First-principles data

Task: estimate the vdW-DF-C09 result for triclinic SbF<sub>4</sub> (space group P1, triclinic).
Answer: CBM effective mass 0.94 m₀